DFT results

three-pulse thermal ALD process for RhAl with RhF6 first, Al(CH3)2Cl second and H2 third on Al- and Rh-co-terminated RhAl(110), doses: 10 Pa for 2 s then 100 Pa for 10 s then 100 Pa for 10 s, with 5 s purges
functional: a mean-field microkinetic model on r2SCAN+rVV10//rev-vdW-DF2 (worse than guessing on published processes)
remark: this model missed its lab check; saturation is unsure, as dense layers rebuild the surface; self-limited growth, off the film's composition, with solid AlF3 favoured
net Al growth per cycle (300 °C): -0.0084 atoms/nm²
net Rh growth per cycle (300 °C): 2.8 atoms/nm²

NH2NH adsorbed on Mo(110) with a precoverage of 7.1 NH nm⁻², 1.12 nm² cell
functional: rev-vdW-DF2
remark: the layer rearranges into a lower form than its reference; the layer has a lower arrangement that the search missed; the search may have missed a lower arrangement of the layer
shortest bond from adsorbate N to surface Mo: 2.17 Å
N-H bond length within the adsorbate: 1.03 Å
N-N bond length within the adsorbate: 1.45 Å

bare (110) face of tungsten, tetrakis(dimethylamido)hafnium adsorbed on a full inhibitor layer of acetic acid (bound by AcOH → C2H3O2* + ½ H2; 7.4 per nm²), 1.48 nm² cell
functional: rev-vdW-DF2//r2SCAN+rVV10
remark: not checked against measurements
molecular adsorption energy (negative if bound): -0.51 eV

clean Si-Co-Si trilayer-terminated CoSi2(111), Cl atom (bonded to Si and Co of the surface) of reacted SiH3Cl (split into SiH3 (on Co and Si) and Cl (on Co and Si)), coverage 0.91 per nm²
functional: r2SCAN ΔSCF on r2SCAN+rVV10 geometries
remark: its lab check passed, but had no case like this; other products may be lower
core-level Cl 2p3/2 binding energy (from the Fermi level, calibrated to one measured line): 198.80 eV

aqueous cleavage of the Si-Si bond of SiF-Si at a corner of a ten-atom cage cut from silicon and capped with H, as on a (111) face (a cluster model of silicon) by HF, 3 further explicit waters, etchant at 1 mol/L, associative path
functional: LC-ωPBE-D3(BJ)/SMD//B3LYP-D4
remark: this method missed its lab check; a lower path may exist
Gibbs energy barrier at 25 °C (largest rise from the reactants or any minimum reached first): 124.0 kJ/mol
log10 of the Eyring rate per bond in s⁻¹ (25 °C, 1 mol/L of etchant): -8.9

corundum (Al2O3), missing oxygen atom complexed with a substitutional silicon impurity at the aluminum site (v_O–Si_Al), charge 0, spin 1/2, about C1 symmetry, nucleus: O with 4 Al at 1.84 to 2.04 Å, 4.18 Å from the atom with the most spin
functional: DFT-HSE06
remark: this charge is never the stable one
isotropic ¹⁷O hyperfine coupling a: -56.8 MHz
axial ¹⁷O hyperfine coupling b (A∥ = a + 2b): -5.65 MHz
quadrupole coupling eQVzz/h of ¹⁷O: 2.51 MHz
field-gradient asymmetry η: 0.37
net spin on the atom (in its Voronoi cell): 0.051 electrons
net s spin on the atom (in its PAW sphere): 0.006 electrons

single Pb adatom on freestanding single-layer h-BN with an B-centred tetravacancy (central B and its three neighbours removed), at the transition state for passing through
functional: r2SCAN+rVV10
remark: the path didn't fully converge
distance from the sheet's mid-plane: 0.00 Å
Bader charge of Pb: 0.18 e
Hirshfeld moment of Pb: 0.00 μB
net spin moment: 0 μB
shortest Pb-B distance: 2.46 Å
deformation energy of the sheet: 0.76 eV

HCOOH adsorbed on bare Co(0001), coverage 1.19 per nm², intact
functional: r2SCAN+rVV10
shortest bond from adsorbate O to surface Co: 2.05 Å
largest change in C-O bond length on adsorption: -0.039 Å
largest change in O-H bond length on adsorption: 0.034 Å
largest change in C-H bond length on adsorption: -0.004 Å